According to r2SCAN meta-GGA, interstitial O at the Σ5 (310)[001] STGB in L1_2-ordered Al₃Sc (most stable interstitial site, one solute atom per 1.06 nm²) (remark: not checked against measurements) has a segregation energy from the Al₃Sc lattice interior, interstitial reference site (negative = stable segregation) of -0.92 eV.
According to RPBE, the C interstitial at the coincidence-lattice interface between Al₃Sc(111) and Ti-terminated TiN(111) (one solute atom per 0.87 nm², matched at 1:4 surface cells, rotated by 0°, TiN strained by -3.4% and -3.4%) (remark: not checked against measurements; an idealized interface, with no sites tried inside the TiN) has a minimum segregation energy over all sites, referenced to an interstitial site in bulk Al₃Sc (negative = attractive) of -0.62 eV.